Task: estimate the optB88-vdW result for Ba12AlZn2 in I4/m (remark: doubtful: it includes the strain energy of another functional's geometry).
Answer: ΔE_mix vs. I4/m Ba4Al and I4/m Ba4Zn -11.80 meV/atom